{"compound": "Sn4S3Se", "space_group": "Imm2", "system": "-1% uniaxial strain along [100]", "method": "DFT-LDA", "E_strained − E_unstrained [meV per atom]": 0.557, "uniaxial stress (tension positive) [GPa]": -0.770}
{"compound": "high quartz (SiO₂)", "system": "biaxial ε_∥ = -3%, (10-10) plane", "method": "BKS (force field)", "E_strained − E_unstrained [meV per atom]": 18.08, "mean biaxial stress (tension positive) [GPa]": -6.988}
{"compound": "GeSi₉", "space_group": "#8", "system": "+1% strain applied along the [010] axis", "method": "Tersoff (force field)", "E_strained − E_unstrained [meV per atom]": 0.908, "uniaxial stress (tension positive) [GPa]": 1.422}
{"compound": "SnGeTe₂", "space_group": "#31", "system": "biaxial ε_∥ = -0.8%, (010) plane", "method": "rVV10", "E_strained − E_unstrained [meV per atom]": 0.992, "mean biaxial stress (tension positive) [GPa]": -0.565}
{"compound": "Al3GaS6", "space_group": "R3", "system": "+0.75% uniaxial strain along [0001]", "method": "WC", "E_strained − E_unstrained [meV per atom]": 0.449, "uniaxial stress (tension positive) [GPa]": 1.082}
{"compound": "Zn₅Cd₃S₅Se₃", "space_group": "#8", "system": "uniaxial strain ∥ [010]: +1.6%, transverse dimensions constant", "method": "Stillinger-Weber (force field)", "E_strained − E_unstrained [meV per atom]": 2.183, "uniaxial stress (tension positive) [GPa]": 1.940}
{"compound": "Co₃Pd₂", "space_group": "#166", "system": "biaxial ε_∥ = +1.6%, (001) plane", "method": "GGA-PBEsol", "remark": "doubtful", "E_strained − E_unstrained [meV per atom]": 8.202}
{"compound": "Zn₂Th", "space_group": "#191", "system": "strained +2.4% in shear between [1-100] and [11-20]", "method": "PET-MAD-S 1.6 (machine-learned potential)", "E_strained − E_unstrained [meV per atom]": 1.949, "shear component of the stress tensor [GPa]": 1.181}
{"compound": "kesterite-type SnZnCu₂Se₄", "system": "-2.25% strain applied along the [001] axis", "method": "PET-OMAD-S (machine-learned potential)", "E_strained − E_unstrained [meV per atom]": 1.321, "uniaxial stress (tension positive) [GPa]": -0.806}
{"compound": "InNi₂Ag₃", "space_group": "#187", "system": "biaxial ε_∥ = -1%, (0001) plane", "method": "r²SCAN", "remark": "doubtful", "E_strained − E_unstrained [meV per atom]": 1.862}
{"compound": "Al₂CuAgNi₂", "space_group": "#38", "system": "biaxial ε_∥ = +2.4%, (001) plane", "method": "PET-MAD-S 1.6 (machine-learned potential)", "E_strained − E_unstrained [meV per atom]": 12.90, "mean biaxial stress (tension positive) [GPa]": 5.434}
{"compound": "AuNi₇", "space_group": "#123", "system": "biaxial ε_∥ = -1.5%, (001) plane", "method": "SevenNet-l3i5 (machine-learned potential)", "E_strained − E_unstrained [meV per atom]": 3.047, "mean biaxial stress (tension positive) [GPa]": -2.881}
{"compound": "Zr₂GeSiO₈", "space_group": "#82", "system": "-1.2% strain applied along the [110] axis", "method": "GGA-PBE", "E_strained − E_unstrained [meV per atom]": 1.454, "uniaxial stress (tension positive) [GPa]": -3.521}
{"compound": "AlScN₂", "space_group": "#166", "system": "biaxial ε_∥ = +2%, (0001) plane", "method": "CHGNet 0.3.0+D3(BJ) (machine-learned potential)", "E_strained − E_unstrained [meV per atom]": 8.002, "mean biaxial stress (tension positive) [GPa]": 6.563}
{"compound": "4H-Ge", "space_group": "#194", "system": "under biaxial strain of +2.25% in the (0001) plane, other dimensions fixed", "method": "GFN1-xTB (tight binding)", "E_strained − E_unstrained [meV per atom]": 11.95, "mean biaxial stress (tension positive) [GPa]": 3.262}
{"compound": "Ca₃SrF₈", "space_group": "#221", "system": "+3% strain applied along the [111] axis", "method": "MACE-MPA-0 (machine-learned potential)", "E_strained − E_unstrained [meV per atom]": 2.806, "uniaxial stress (tension positive) [GPa]": 1.988}
{"compound": "WHfN₂", "space_group": "#164", "system": "biaxial ε_∥ = +1%, (10-10) plane", "method": "SevenNet-l3i5 (machine-learned potential)", "E_strained − E_unstrained [meV per atom]": 3.805, "mean biaxial stress (tension positive) [GPa]": 5.478}
{"compound": "HfSe₂", "space_group": "#14", "system": "biaxial ε_∥ = -1%, (100) plane", "method": "GGA-PBE", "E_strained − E_unstrained [meV per atom]": 2.150, "mean biaxial stress (tension positive) [GPa]": -1.464}
{"compound": "ReW₃V₄Zr₄", "space_group": "#12", "system": "-1% strain applied along the [100] axis", "method": "PET-OMat-S (machine-learned potential)", "E_strained − E_unstrained [meV per atom]": 0.634, "uniaxial stress (tension positive) [GPa]": -1.187}
{"compound": "WC-type ZrTe", "system": "biaxial ε_∥ = -0.75%, (0001) plane", "method": "GGA-PBE", "E_strained − E_unstrained [meV per atom]": 1.118, "mean biaxial stress (tension positive) [GPa]": -0.918, "average Fermi velocity [10⁵ m/s]": 2.648}
{"compound": "anhydrite (CaSO₄)", "space_group": "#63", "system": "+0.8% strain applied along the [100] axis", "method": "MACE-MPA-0 (machine-learned potential)", "E_strained − E_unstrained [meV per atom]": 0.235, "uniaxial stress (tension positive) [GPa]": 0.707}
{"compound": "Al₂Ga₂InSb₅", "space_group": "#160", "system": "biaxial ε_∥ = -2%, (0001) plane", "method": "GGA-PBE", "E_strained − E_unstrained [meV per atom]": 8.242, "mean biaxial stress (tension positive) [GPa]": -2.141}
{"compound": "LiI", "space_group": "#225", "system": "biaxial ε_∥ = -2%, (001) plane", "method": "GGA-PBEsol", "E_strained − E_unstrained [meV per atom]": 3.559, "mean biaxial stress (tension positive) [GPa]": -1.108}
{"compound": "diamond (C)", "system": "biaxial ε_∥ = -1.5%, (001) plane", "method": "PET-OMat-S (machine-learned potential)", "E_strained − E_unstrained [meV per atom]": 9.343, "mean biaxial stress (tension positive) [GPa]": -17.70}